DFT results

La3Al3Si2 in Cmcm
functional: r²SCAN
field gradient Vzz (Si): 1.93 ×10²¹ V/m²
field gradient's asymmetry (Si): 0.68